Simulation summary

[rev-vdW-DF2] CH3N(C)CH2CN(CH3)CH3 adsorbed on Ni(111): minimum adsorbate–surface C–Ni distance = 1.86 angstrom, minimum adsorbate–surface N–Ni distance = 2.01 angstrom, r_max(C–N), adsorbate-internal bonds = 1.48 angstrom, r(C–C) within the adsorbate = 1.54 angstrom
[rev-vdW-DF2] CH3CHCHC(CH3)O adsorbed on Al/Ni-terminated NiAl(110): minimum adsorbate–surface C–Ni distance = 1.97 angstrom, minimum adsorbate–surface O–Al distance = 1.91 angstrom, d_max(C-C) within the adsorbate = 1.52 angstrom, adsorbate C–O bond length = 1.44 angstrom
[rev-vdW-DF2] SiH2CH2CHCH2 on δ-Ni2Si(100), Ni-terminated, in the b < a < c axis setting: minimum adsorbate–surface C–Ni distance = 2.03 angstrom, minimum adsorbate–surface Si–Ni distance = 2.25 angstrom, shortest Si_ads–Si_surf distance = 2.84 angstrom, minimum adsorbate–surface H–Ni distance = 1.64 angstrom, d_max(C-C) within the adsorbate = 1.51 angstrom, adsorbate C–Si bond length = 1.91 angstrom
[r2SCAN+rVV10] hexafluoroacetylacetone (enol) adsorbed on bare NiSi(010), in the setting Pnma, whose b is the shortest axis, coverage 0.89 per nm², intact (remark: the thin slab distorts; the surface is metastable, as it has a lower form): shortest C-Ni bond length between adsorbate and surface = 2.01 angstrom, shortest C-Si bond length between adsorbate and surface = 2.08 angstrom, shortest O-Si bond length between adsorbate and surface = 1.77 angstrom, largest adsorption-induced change in C-O bond length = 0.194 angstrom, largest change in C–C bond distance upon adsorption = 0.139 angstrom, largest adsorption-induced change in O-H bond length = 0.026 angstrom